Computed values

monoclinic ScYAl₂N₄ [P2/m], keeping the ScInAl₂N₄ lattice / HSE06 / calculated E_gap: 1.61 eV
hexagonal Mg₃PtSi₃Ge₂ [P6̄2m] / HSE06 / calculated E_gap: 0.00 eV
monoclinic Rb₂SeBr₄I₂ [C2/m] / r2SCAN+D4+SOC / calculated E_gap: 1.22 eV
monoclinic Cs₂RbAuC₄N₄ [Cc] / HISS+SOC / calculated E_gap: 5.80 eV
Tl2MoO2S2 [C2/c] / HSE12s / calculated E_gap: 2.94 eV
tetragonal KH₄WNS₄ [I4̄] / rVV10 / calculated E_gap: 1.86 eV
tetragonal ZrVSn [P4/nmm], keeping the ZrTiSn lattice / optB88-vdW / calculated E_gap: 0.00 eV
tetragonal MoSi₂ (molybdenum disilicide) [P4/mmm], keeping the MoAl₂ lattice / HSE06 / calculated E_gap: 0.00 eV
B4 magnesium selenide / M06-2X / calculated E_gap: 5.80 eV; vs lab value: MgSe (zinc blende, F-43m): band gap = 4.05 eV (300 K)
monoclinic Hf₂ZrTi₃N₆ [C2/m], at 3 GPa / HSEsol+SOC / calculated E_gap: 0.00 eV
hexagonal Rb₂CdZnAs₂ [P6̄m2] / r2SCAN / calculated E_gap: 0.00 eV
RbIBr2 [P63/mmc], on the lattice of KIBr2 / HSE06 / calculated E_gap: 3.04 eV